compound & case & method & result \\
\hline
gaseous TaCl4(NH2)⁺ & doublet, cation of: amidotetrachlorotantalum & ωB97X-D3(BJ) & zero-point energy 0.810 eV; lowest harmonic wavenumber 76 cm-1; highest harmonic wavenumber 3553 cm-1 \\
gaseous SiCl(NHMe)⁻ & doublet, anion of: chloro(methylamido)silicon & ωB97X-D3(BJ) & zero-point energy 1.493 eV; lowest harmonic wavenumber 89 cm-1; highest harmonic wavenumber 3552 cm-1 \\
gaseous AlFI2⁺ & doublet, cation of: fluorodiiodoaluminium & ωB97X-D3(BJ) & zero-point energy 0.123 eV \\
gaseous InF2 & name: indium difluoride & ωB97X-D3(BJ) & zero-point energy 0.079 eV \\
gaseous ClO2⁺ & singlet, cation of: chlorine dioxide & ωB97X-D3(BJ) & zero-point energy 0.202 eV \\
gaseous InCl3(PH3)⁻ & doublet, in loosely held pieces, anion of: trichloro(phosphine)indium & ωB97X-D3(BJ) & zero-point energy 0.771 eV; lowest harmonic wavenumber 18 cm-1; highest harmonic wavenumber 2487 cm-1 \\
gaseous GaMe2F⁺ & doublet, cation of: fluorodimethylgallium & ωB97X-D3(BJ) & zero-point energy 1.961 eV \\
gaseous P(SH)⁺ & doublet, cation of: (sulfanyl)phosphorus & ωB97X-D3(BJ) & zero-point energy 0.252 eV \\
gaseous BF(NH3)⁺ & doublet, cation of: amminefluoroboron & ωB97X-D3(BJ) & zero-point energy 1.218 eV; lowest harmonic wavenumber 109 cm-1; highest harmonic wavenumber 3476 cm-1 \\
gaseous Cu(CO)3⁺ & singlet, cation of: tricarbonylcopper & ωB97X-D3(BJ) & zero-point energy 0.609 eV; lowest harmonic wavenumber 58 cm-1; highest harmonic wavenumber 2342 cm-1 \\
gaseous Nb(NEt2)⁺ & quartet, rearranged, cation of: (diethylamido)niobium & ωB97X-D3(BJ) & zero-point energy 3.760 eV \\
gaseous GeMe2Cl & name: chlorodimethylgermanium & ωB97X-D3(BJ) & zero-point energy 2.026 eV \\
gaseous SiH2(C2H4) & name: (ethylene)dihydridosilicon & ωB97X-D3(BJ) & zero-point energy 1.912 eV \\
gaseous HfMe4 & name: tetramethylhafnium & ωB97X-D3(BJ) & zero-point energy 3.692 eV \\
gaseous Ir(acac)(CO)2⁺ & doublet, cation of: (acetylacetonato)dicarbonyliridium & ωB97X-D3(BJ) & zero-point energy 3.584 eV \\
gaseous SbO(OH)2⁺ & singlet, rearranged, cation of: dihydroxooxoantimony & ωB97X-D3(BJ) & zero-point energy 0.847 eV; lowest harmonic wavenumber 151 cm-1; highest harmonic wavenumber 3800 cm-1 \\